Simulation summary

formula & symmetry & case & method & remark & result \\
\hline
HfZrO4 & Pc & Hf-site Rh (Rh(Hf)), net spin 1 μB at charge -2 and 0 μB at charge -3, in a metastable form at charge -2 & r²SCAN & such energies were too low in their lab check & vertical PL energy, conduction band electron captured by the defect at q = -2 0.54 eV; vertical excitation energy from the defect level to the CBM, initial charge state -3 2.77 eV \\
amorphous Si2N2O with 1.7 NH2, 3.4 OH and 3.4 NH per nm² & - & surface N atom (bonded to H and Si, and to C of the adsorbate; 1.2 Å below the adsorbate-free surface's top heavy atom) beside reacted CF3COOH (inserted into a surface Si-N bond), coverage 0.85 per nm² & HSE06 ΔSCF on r2SCAN+rVV10 geometries & its lab check passed, but had no case like this; one small patch, and a learned potential made the glass; the surface is metastable, as it has a lower form; other products may be lower & N 1s BE (vs. E_vac of the adsorbate-free surface, one-point calibration to experiment) 403.77 eV; N 1s CLS relative to the substrate component 1.51 eV \\